First-principles data

Calculations on Ru(acac)2(CO)2 adsorbed on Ru(0001) precovered with 12.6 Si per nm² (1.59 nm² cell, acac: acetylacetonate) with r2SCAN+rVV10//rev-vdW-DF2 (remark: the same calculation in rev-vdW-DF2 missed its lab check on clean surfaces; the surface itself rearranges; an adsorbed state may be short-lived; the layer has a lower arrangement that the search missed; the search may have missed a lower arrangement of the layer) yield an E_ads (negative if bound) of -0.83 eV.
Calculations on SiCl(CH3)3 on Ir(111) with optB88-vdW//rev-vdW-DF2 (remark: the same calculation in rev-vdW-DF2 missed its lab check) yield an E_ads (negative if bound) of -0.71 eV and a formation energy ΔEf with respect to gaseous CH4, SiH4, HCl and H2 of -1.09 eV.